DFT results

crystal; method; remark; result
single silver adatom on a suspended hexagonal SiO2 bilayer without defects; HSE06+rVV10 on r²SCAN+rVV10 geometries; not checked against measurements; "barrier to pass through the sheet from where it lands 0.66 eV; barrier to pass through the sheet from its deepest site 0.63 eV"
Cr adatom on free-standing O-doped 1H-WS2 monolayer (one upper-face S replaced by O); RPBE on r²SCAN+rVV10 geometries; "not checked against measurements; the path crosses beside the opening; assumes that the spin changes freely"; "barrier to pass through the sheet from where it lands (from above) 3.19 eV; barrier to pass through the sheet from where it lands (from below) 3.20 eV"
one Hf atom on free-standing monolayer graphene with three missing atoms forming a trivacancy; HSE06+rVV10 on r²SCAN+rVV10 geometries; "not checked against measurements; leaving the opening costs more; this method shows no barrier at that structure"; barrier to pass through the sheet from where it lands -0.01 eV
one nickel atom on an unsupported, defect-free monolayer of 1H-MoS2; r²SCAN+rVV10; not checked against measurements; barrier to pass through the sheet from where it lands 3.55 eV